First-principles data

Task: estimate the r²SCAN+rVV10 result for the reaction Hf(NMe2)4 → C8H23HfN4* + H* (by C-H scission; Hf(NMe2)4 = tetrakis(dimethylamido)hafnium) at a full inhibitor layer of pinacolborane (bound by HBpin → BC6H12O2* + ½ H2; 2.7 per nm²), less one molecule per cell, on bare W(110) (1.48 nm² cell).
Answer: interatomic distance between the reacting carbon and hydrogen atoms at the transition state 1.53 Å, interatomic distance between the reacting hydrogen and tungsten atoms at the transition state 1.87 Å and interatomic distance between the reacting carbon and tungsten atoms at the transition state 2.30 Å

Q: What does r²SCAN+rVV10 give for the reaction Ru(EtCp)2 → C14H17Ru* + H* (by C-H scission; Ru(EtCp)2 = bis(ethylcyclopentadienyl)ruthenium) at a full inhibitor layer of (dimethylamino)trimethylsilane (bound by SiMe3(NMe2) → SiC5H14N* + ½ H2; 2.0 per nm²) on pristine Cu(100) (1.01 nm² cell)?
A: The interatomic distance between the reacting carbon and hydrogen atoms at the transition state is 1.82 Å, the interatomic distance between the reacting hydrogen and copper atoms at the transition state is 1.60 Å and the interatomic distance between the reacting carbon and copper atoms at the transition state is 2.12 Å.

Q: What does r²SCAN+rVV10 give for the reaction Hf(NMe2)4 → C8H23HfN4* + H* (by C-H scission; Hf(NMe2)4 = tetrakis(dimethylamido)hafnium) at a full inhibitor layer of aniline (bound by aniline → C6H6N* + ½ H2; 3.3 per nm²) on pristine Ru(10-10) (0.92 nm² cell) (remark: an unconfirmed saddle; r2SCAN+rVV10's magnetism here may be an artefact; the inhibitors move aside, over an unknown barrier)?
A: The interatomic distance between the reacting carbon and hydrogen atoms at the transition state is 1.66 Å, the interatomic distance between the reacting hydrogen and ruthenium atoms at the transition state is 2.74 Å and the interatomic distance between the reacting carbon and ruthenium atoms at the transition state is 3.25 Å.

Task: estimate the r²SCAN+rVV10 result for the reaction Ru(tmm)(CO)3 → C7H5O3Ru* + H* (by C-H scission; Ru(tmm)(CO)3 = tricarbonyl(trimethylenemethane)ruthenium) at a full inhibitor layer of aniline (bound by aniline → aniline*; 1.3 per nm²), less one molecule per cell, on pristine Ir(111) (1.59 nm² cell).
Answer: interatomic distance between the reacting carbon and hydrogen atoms at the transition state 1.45 Å, interatomic distance between the reacting hydrogen and iridium atoms at the transition state 1.65 Å and interatomic distance between the reacting carbon and iridium atoms at the transition state 2.16 Å

Task: estimate the r²SCAN+rVV10 result for the reaction Mo(cht)(CO)3 → C10H7MoO3* + H* (by C-H scission, on the surface's metal atoms; Mo(cht)(CO)3 = tricarbonyl(cycloheptatriene)molybdenum) at a full inhibitor layer of acetylacetone (enol) (bound by Hacac → C5H7O2* + ½ H2; 3.4 per nm²), less one molecule per cell, on bare TiN(100) (1.78 nm² cell) (remark: an unconfirmed saddle).
Answer: interatomic distance between the reacting carbon and hydrogen atoms at the transition state 1.77 Å, interatomic distance between the reacting hydrogen and titanium atoms at the transition state 1.99 Å and interatomic distance between the reacting carbon and titanium atoms at the transition state 3.54 Å

Q: What does r²SCAN+rVV10 give for the reaction Ru(tmm)(CO)3 → C7H5O3Ru* + H* (by C-H scission; Ru(tmm)(CO)3 = tricarbonyl(trimethylenemethane)ruthenium) at a full inhibitor layer of trimethoxy(propyl)silane (bound by Si(nPr)(OMe)3 → SiC6H15O3* + ½ H2; 1.4 per nm²) on pristine Co(0001) (1.47 nm² cell) (remark: the inhibitors move aside, over an unknown barrier)?
A: The interatomic distance between the reacting carbon and hydrogen atoms at the transition state is 1.69 Å, the interatomic distance between the reacting hydrogen and cobalt atoms at the transition state is 1.52 Å and the interatomic distance between the reacting carbon and cobalt atoms at the transition state is 1.92 Å.

Task: estimate the r²SCAN+rVV10 result for the reaction Ru(tmm)(CO)3 → C7H5O3Ru* + H* (by C-H scission; Ru(tmm)(CO)3 = tricarbonyl(trimethylenemethane)ruthenium) at a full inhibitor layer of 3-hexyne (bound by hexyne → C6H9* + ½ H2; 3.0 per nm²), less one molecule per cell, on pristine Pt(111) (1.67 nm² cell).
Answer: interatomic distance between the reacting carbon and hydrogen atoms at the transition state 1.55 Å, interatomic distance between the reacting hydrogen and platinum atoms at the transition state 1.64 Å and interatomic distance between the reacting carbon and platinum atoms at the transition state 2.02 Å